Simulation summary

Crystal & Space group & Theory & Result \\
\hline
In4GaAlN6 & P3m1 & PET-MAD-S 1.6 (machine-learned potential) & C44 57.23 GPa \\
In₂PN & P4̄m2, No. 115 & DFT-PBE & C44 44.29 GPa \\
ordered Sn₀.₂₅Si₀.₇₅C & P3m1, No. 156 & PET-OMat-S+D3(BJ) (machine-learned potential) & C44 124.5 GPa \\
Co₂NiCu & I4/mmm, No. 139 & PET-OMat-S (machine-learned potential) & C44 113.1 GPa; polycrystalline Poisson's ratio ν (Hill average) 0.326 \\
IrCo₂NiSi₈ & R3m, No. 160 & PET-OMat-S (machine-learned potential) & C44 50.42 GPa \\
Y2InAl2N5 & R3m & MACE-MPA-0+D3(BJ) (machine-learned potential) & C44 100.3 GPa; polycrystalline Poisson's ratio ν (Hill average) 0.316; longitudinal sound velocity vl (polycrystalline) 7.075 km/s; vt (polycrystal) 3.672 km/s; Debye temperature from elastic constants 540.4 K \\
MgZnGe₂O₆ & R3, No. 146 & MACE-MPA-0 (machine-learned potential) & C44 48.76 GPa; polycrystalline Poisson's ratio ν (Hill average) 0.302; longitudinal sound velocity vl (polycrystalline) 6.898 km/s; vt (polycrystal) 3.676 km/s; Debye temperature from elastic constants 563.7 K \\
Ti & Fm-3m & DFT (LDA) & C44 57.93 GPa \\
CsNaPb₂F₆ & R3, No. 146 & SevenNet-0 (machine-learned potential) & C44 14.03 GPa; polycrystalline Poisson's ratio ν (Hill average) 0.367; longitudinal sound velocity vl (polycrystalline) 2.797 km/s; vt (polycrystal) 1.280 km/s; Debye temperature from elastic constants 156.3 K \\
SnSi3 & P3m1 & PET-OMat-S (machine-learned potential) & C44 36.86 GPa \\
PbGeMoO₆ & P312, No. 149 & PET-MAD-S 1.6 (machine-learned potential) & C44 37.18 GPa; polycrystalline Poisson's ratio ν (Hill average) 0.329; longitudinal sound velocity vl (polycrystalline) 4.939 km/s; vt (polycrystal) 2.495 km/s; Debye temperature from elastic constants 350.0 K \\
Li3Pb & Fm-3m & PW91 & C44 31.86 GPa; polycrystalline Poisson's ratio ν (Hill average) 0.237 \\